DFT results

Al₄AsP₃ in P6₃mc, #186 was studied in DFT (LDA) (remark: doubtful: it includes the strain energy of another functional's geometry), where its energy of mixing from AlAs and AlP in the P63mc structure equals 2.748 meV/atom.